Simulation summary

[DD-PBE0 on HSE06 geometries] wurtzite AlN (P6₃mc, No. 186), S–vacancy defect pair (S(N)–V(Al)), charge -1, spin 1/2, about C1 symmetry, nucleus: Al with 4 N at 1.87 to 1.89 Å, 1.89 Å from the atom with the most spin (remark: the isotropic part lacks core polarization): isotropic hyperfine parameter a for ²⁷Al = -25.5 MHz, ²⁷Al anisotropic hyperfine constant b (A∥ = a + 2b) = 1.24 MHz
[r2SCAN on HSE06 geometries] alpha-Al₂O₃, Ga–Y defect pair (Ga(Al)–Y(Al)), charge +1, spin 1/2, about C1 symmetry, nucleus: Al with 6 O at 1.83 to 1.95 Å, 1.93 Å from the atom with the most spin (remark: the isotropic part lacks core polarization): isotropic hyperfine parameter a for ²⁷Al = -15.2 MHz, ²⁷Al anisotropic hyperfine constant b (A∥ = a + 2b) = 0.96 MHz